Calculated properties

## Au₃Pd₁₃ [#38]
r²SCAN results
mean atomic volume: 15.4 Å³ per atom

## Nb4B3C2 [Cmcm]
r²SCAN results
work of adhesion at the interface with Ru(0001) calculated with the r2SCAN functional: 2.52 J/m^2
γ_int with Ru(0001) (r2SCAN): 1.86 J/m^2
adhesion-to-cohesion ratio for contact with ruthenium (0001) at the r²SCAN level: 0.448

## Mo0.75W0.25Se2 on SnSe2
r2SCAN+rVV10 with HSE06 band edges results
remark: this method failed a lab check: barrier for holes
E_v(SnSe₂) - E_v(Mo₀.₇₅W₀.₂₅Se₂): -0.961 eV

## tetragonal NbPd₃ (001)/orthorhombic zinc monoantimonide (100)
r2SCAN+rVV10 results
minimum interfacial distance: 2.60 angstrom
dipole potential step across the interface: 0.124 eV

## cubic lanthanum monoselenide (100)/fcc rhodium (100)
r2SCAN+rVV10 results
interfacial work of separation: 2.93 J/m^2
minimum interfacial distance: 2.58 angstrom
contact potential difference Φ(LaSe) − Φ(Rh): -2.89 eV

## rhombohedral RbLaS₂ (101̄1) covered by tetragonal pentamolybdenum trisilicide (110)
r2SCAN+rVV10 with HSE06 band edges results
remark: this method failed a lab check: a barrier's change between two metals on one substrate
n-type SBH: 0.685 eV
p-type SBH: 2.74 eV

## Fm-3m Th(100) on Fd-3m C(100)
r2SCAN+rVV10 results
minimum interfacial distance: 2.50 angstrom
dipole potential step across the interface: -1.63 eV

## orthorhombic bismuth oxysulfide (021) on a rhombohedral Ba₂PCl (0001) substrate
r2SCAN+rVV10 with HSE06 band edges results
E_v(Bi₂O₂S) - E_v(Ba₂PCl): -1.47 eV
E_c(Bi₂O₂S) - E_c(Ba₂PCl): -1.94 eV